Simulation summary

cubic TiPtSi (space group F-43m) / PET-OMat-S (machine-learned potential) / Tr(κ_L)/3 at 300 K: 26.85 W/m-K / mean phonon thermal conductivity κ_ph at 300 K, excluding phonon-isotope scattering: 28.10 W/m-K
In2AlP3 (space group I-4m2) / PET-OMat-S (machine-learned potential) / Tr(κ_L)/3 at 300 K: 29.61 W/m-K / in-plane (⊥ c) lattice thermal conductivity at 300 K: 32.90 W/m-K / mean phonon thermal conductivity κ_ph at 300 K, excluding phonon-isotope scattering: 29.68 W/m-K